We ran AM05 on monoclinic ordered Hf0.5Zr0.5O2 in Pc, No. 7 and found that its mixing enthalpy with respect to Pca21 HfO2 and Pca21 ZrO2 is 0.427 meV atom⁻¹.